DFT results

compound; space group; case; method; atomic volume [Å³ per atom]
C16H20S2; P-1, No. 2; at 2 GPa; rVV10; 8.2
K2MgGeS4; I-42m; -; PET-MAD-S 1.6 (machine-learned potential); 24.0